monoclinic Ni2TcNb5B6 [Cm], (11-2) surface plane, spin-restricted by DFT (PBEsol) => surface formation energy 3.57 J/m2
HfZrRuPtSb2 [Pmm2], (100) surface by r2SCAN meta-GGA (remark: may be polar) => surface formation energy 1.72 J/m2
Sc4SbTe3 [Pm-3m], (100) surface by r2SCAN+rVV10 => surface formation energy 0.55 J/m2
orthorhombic GeO2 [Pmn2_1], (031) surface plane by r2SCAN meta-GGA (remark: may be polar) => surface formation energy 1.28 J/m2
orthorhombic SnHfO4 [Cmmm], (100) surface plane by r2SCAN meta-GGA => surface formation energy 1.40 J/m2
NOF [Pnma], (310) surface by r2SCAN+rVV10 => surface formation energy 0.12 J/m2
monoclinic TaLuPbCaO6 [P2_1], (110) surface plane by r2SCAN meta-GGA => surface formation energy 1.02 J/m2
CsPbF3 [Ima2], (010) surface by r2SCAN+rVV10 => surface formation energy 0.15 J/m2
orthorhombic Ag2BaS2 [Pnma], (111) surface plane by r2SCAN+rVV10 => surface formation energy 0.71 J/m2
cubic Cu3Ba4Si20 [Pm-3n], (211) surface plane by r2SCAN meta-GGA => surface formation energy 0.94 J/m2
tetragonal Cu3GeSe4 [I-42m], (102) surface plane by r2SCAN meta-GGA => surface formation energy 0.48 J/m2
hexagonal NiSmP [P6_3/mmc], (10-13) surface plane, spin-restricted by r2SCAN meta-GGA => surface formation energy 1.53 J/m2
orthorhombic Pt5Si3 [Pbam], (101) surface plane by r2SCAN meta-GGA (remark: perhaps lowered by a distortion) => surface formation energy 1.19 J/m2
trigonal Sn2Ga6LiNaP8 [P3m1], (11-21) surface plane by r2SCAN+rVV10 (remark: may be polar) => surface formation energy 1.07 J/m2
Pd5Au2O8 [P-1], (001) surface by r2SCAN meta-GGA => surface formation energy 0.95 J/m2
monoclinic Ba4Bi2Cd2O12 [Cm], (111) surface plane by r2SCAN meta-GGA (remark: perhaps lowered by a distortion) => surface formation energy 0.86 J/m2
cubic AlCa2GeO6 [Fm-3m], (211) surface plane by r2SCAN+rVV10 => surface formation energy 1.61 J/m2
rhombohedral CsIO3 [R3m], (21-31) surface plane by r2SCAN+rVV10 => surface formation energy 0.42 J/m2
RuTeSe [P213], (210) surface by r2SCAN+rVV10 (remark: may be polar) => surface formation energy 1.49 J/m2
hexagonal Ta2MgN3 [P6_3/mcm], (11-20) surface plane by r2SCAN meta-GGA => surface formation energy 2.38 J/m2
orthorhombic Bi2Te3 [Fddd], (001) surface plane by r2SCAN meta-GGA => surface formation energy 0.20 J/m2
monoclinic CuLiK3SiAs3 [P2_1/m], (110) surface plane by r2SCAN+rVV10 => surface formation energy 0.52 J/m2
orthorhombic Al3Li2KAsP3 [Imm2], (001) surface plane by r2SCAN+rVV10 (remark: may be polar) => surface formation energy 0.89 J/m2
monoclinic GaFe2Bi3O9 [Cc], (10-1) surface plane by r2SCAN+U => surface formation energy 0.98 J/m2
orthorhombic SnMgN2 [Pna2_1], (110) surface plane by r2SCAN meta-GGA (remark: may be polar) => surface formation energy 1.84 J/m2
orthorhombic In6Ba4O13 [Iba2], (100) surface plane by r2SCAN meta-GGA => surface formation energy 0.92 J/m2
CsZnInAs2 [C2/m], (101) surface by r2SCAN+rVV10 => surface formation energy 0.46 J/m2
tetragonal NbBa2TlO6 [I4/m], (211) surface plane by r2SCAN meta-GGA => surface formation energy 1.04 J/m2
monoclinic AgOCN [P2_1/m], (101) surface plane by r2SCAN+rVV10 => surface formation energy 0.39 J/m2
Na2AlNbO5 [Cc], (101) surface by r2SCAN meta-GGA => surface formation energy 1.19 J/m2
delafossite RhCuO2, (11-20) surface plane by r2SCAN+rVV10 => surface formation energy 1.80 J/m2
hexagonal Be3SrO4 [P-62c], (10-11) surface plane by r2SCAN meta-GGA => surface formation energy 1.32 J/m2